DFT results

* MoGeO2 (space group C2/m, No. 12): HSE06 (remark: doubtful) density of states within about 0.4 eV of the Fermi level 0.292 states/eV per atom
* NbPd2 (space group Immm, No. 71), biaxial ε_∥ = -3%, (100) plane: r²SCAN lattice constant a 2.942 Å, lattice constant b 3.811 Å, lattice constant c 8.162 Å, density 11.10 g/cm³, mean distance to the nearest neighbour 2.720 Å, shortest distance from Nb to its first shell of neighbours 2.721 Å
* Ga2NSb (space group Cm, No. 8): HSE06 volume 19.6 Å³/atom
* LaHgHfAs3 (space group P21/m, No. 11): PET-OMat-S (machine-learned potential) shear modulus (Hill average) 30.05 GPa, Young's modulus (Hill average) 77.18 GPa, highest zone-centre vibration of the computed cell 210.8 cm⁻¹, Poisson's ratio (Hill average) 0.284, longitudinal speed of sound in a polycrystal 3.385 km/s, transverse speed of sound in a polycrystal 1.858 km/s